First-principles data

DFT (r2SCAN) run on Al1 Ni4 Zr1 [F-43m] finished: free-carrier plasma frequency = 3.21 eV, root-mean-square Fermi velocity = 2.50 ×10⁵ m/s, product of electrical resistivity ρ and carrier mean free path λ = 13.3 ×10⁻¹⁶ Ω m²
DFT (r2SCAN) run on N2 Pd1 Pt1 Sr2 [Pmmm] finished: free-carrier plasma frequency = 4.41 eV, root-mean-square Fermi velocity = 6.19 ×10⁵ m/s, product of electrical resistivity ρ and carrier mean free path λ = 16.3 ×10⁻¹⁶ Ω m², smallest principal plasma frequency = 0.76 eV, ħω_p (max) = 5.90 eV, product of resistivity and electron mean free path along the most favourable axis = 10.9 ×10⁻¹⁶ Ω m²
DFT (r2SCAN) run on Mg1 Ni11 [C2/m] finished: free-carrier plasma frequency = 5.49 eV, root-mean-square Fermi velocity = 3.65 ×10⁵ m/s, product of electrical resistivity ρ and carrier mean free path λ = 7.56 ×10⁻¹⁶ Ω m², smallest principal plasma frequency = 5.19 eV, ħω_p (max) = 5.70 eV, product of resistivity and electron mean free path along the most favourable axis = 6.85 ×10⁻¹⁶ Ω m²
DFT (r2SCAN) run on YbHg2 [P6/mmm] finished: free-carrier plasma frequency = 4.16 eV, root-mean-square Fermi velocity = 4.81 ×10⁵ m/s, product of electrical resistivity ρ and carrier mean free path λ = 14.6 ×10⁻¹⁶ Ω m², smallest principal plasma frequency = 3.73 eV, ħω_p (max) = 4.91 eV, product of resistivity and electron mean free path along the most favourable axis = 11.8 ×10⁻¹⁶ Ω m²
DFT (r2SCAN) run on NbRh3Sn2 [Imma] finished: free-carrier plasma frequency = 3.07 eV, root-mean-square Fermi velocity = 4.01 ×10⁵ m/s, product of electrical resistivity ρ and carrier mean free path λ = 22.3 ×10⁻¹⁶ Ω m², smallest principal plasma frequency = 1.79 eV, ħω_p (max) = 3.80 eV, product of resistivity and electron mean free path along the most favourable axis = 16.5 ×10⁻¹⁶ Ω m²
DFT (r2SCAN) run on Au4 Ba1 Ga2 Mg1 [R-3m] finished: free-carrier plasma frequency = 5.52 eV, root-mean-square Fermi velocity = 7.96 ×10⁵ m/s, product of electrical resistivity ρ and carrier mean free path λ = 13.7 ×10⁻¹⁶ Ω m², smallest principal plasma frequency = 2.61 eV, ħω_p (max) = 6.51 eV, product of resistivity and electron mean free path along the most favourable axis = 10.3 ×10⁻¹⁶ Ω m²
DFT (r2SCAN) run on V6Mo5Sn [Immm] finished: free-carrier plasma frequency = 3.43 eV, root-mean-square Fermi velocity = 3.06 ×10⁵ m/s, product of electrical resistivity ρ and carrier mean free path λ = 14.0 ×10⁻¹⁶ Ω m², smallest principal plasma frequency = 3.29 eV, ħω_p (max) = 3.59 eV, product of resistivity and electron mean free path along the most favourable axis = 12.4 ×10⁻¹⁶ Ω m²
r2SCAN+U run on Cr3 Cs1 F9 [P6/mmm] finished: free-carrier plasma frequency = 1.90 eV, root-mean-square Fermi velocity = 4.45 ×10⁵ m/s, product of electrical resistivity ρ and carrier mean free path λ = 61.0 ×10⁻¹⁶ Ω m², smallest principal plasma frequency = 0.34 eV, ħω_p (max) = 3.25 eV, product of resistivity and electron mean free path along the most favourable axis = 20.8 ×10⁻¹⁶ Ω m²